First-principles data

Crystal; Space group; Theory; Result
LuAg4; I4/m; r²SCAN; "average Bader volume of Lu 14.4 Å3; average Bader volume of Ag 19.7 Å3"
LaAg(SO4)2; P-1; r²SCAN; formation energy -1.96 eV per atom
RbIn2CrF6; Pnnm; HSE; computed bandgap energy 3.78 eV
C20H24As2Cl2O4S4; P-1; r2SCAN+rVV10; "EFG tensor eigenvalue Vzz for As -21.1 ×10²¹ V/m²; asymmetry parameter of the electric field gradient at As 0.93; magnitude of the As quadrupole coupling constant 159 MHz; highest pure quadrupole resonance frequency of arsenic 90.3 MHz; EFG tensor eigenvalue Vzz for Cl 21.4 ×10²¹ V/m²; asymmetry parameter of the electric field gradient at Cl 0.06"
La3AcO4Cl4; Pmm2; r²SCAN; "mean net atomic charge of La from Bader analysis 2.13 e; mean net atomic charge of Ac from Bader analysis 2.26 e; mean net atomic charge of O from Bader analysis -1.36 e; mean net atomic charge of Cl from Bader analysis -0.80 e"
NiAuSn; F-43m; r²SCAN; Fermi-level DOS including spin-orbit effects 0.51 per eV per atom
Y2CoTiO6; P21/c; r2SCAN+U; valence-band separation Ev1 − Ev2 within the VBM spin channel 0.00 eV
LaSc2Ag2In2; R-3m; r²SCAN; volume 24.3 Å^3/atom
Ir2VIn; P4/mmm; r²SCAN; "plasma energy 4.43 eV; vF,rms 5.19 ×10⁵ m/s; ρ0λ product 14.1 ×10⁻¹⁶ Ω m²; minimum plasma energy ħω_p 4.03 eV; max. plasma freq. 5.13 eV; ρλ along the most favorable axis 10.9 ×10⁻¹⁶ Ω m²"
Mg2Cr2O7; P-1; r2SCAN+U; "mean-field ordering temperature 74 K; θCW 74 K"
BaPtV2O8; C2/m; r²SCAN; 46 component of the elastic stiffness tensor in Voigt notation -9.8 GPa
CaEuH2Cl2; P4mm; r2SCAN shifted to the HSE06 gap; "computed excess of the optical onset over the energy gap 0.10 eV; optical absorption edge at 10 μm⁻¹ (direct transitions only) 3.41 eV; direct absorption coefficient at 589 nm 0.00 per μm; ideal solar cell efficiency for a 0.5 μm thick absorber with direct absorption only 9.0 %"